With optB88-vdW on rev-vdW-DF2 geometries, we obtain for an ordered monolayer of the phosphonic acid C7H9O3P (R-PO(OH)2 → RPO3H* + H*, R = benzyl, H* on a surface anion) on clean AlN(10-10) surface (coverage 2.59 molecules nm⁻², 2 per surface cell) (remark: not checked against measurements; protons moved, so the layer isn't quite the equation's product) a reaction energy per molecule (from the uncoated surface and the gas, negative if favourable) of -7.33 eV. Calculations on the polar Pca2₁ phase of HfO2 with 3.12 cat.% Sr and 6.25 cat.% Nb (0 GPa, Hf29Nb2SrO64 quasirandom supercell, single configuration) with LDA (remark: not checked against measurements) yield a mean optical permittivity of 5.27.